Calculations on tetragonal ordered NiS0.5Se0.5 [No. 115] with r2SCAN yield a D_calc of 5.579 g cm⁻³, an average nearest-neighbor distance ⟨dNN⟩ of 2.225 Å, an a of 3.387 Å, a length of lattice vector c of 5.927 Å and an average of the 4 shortest interatomic distances from the Ni site of 2.251 Å.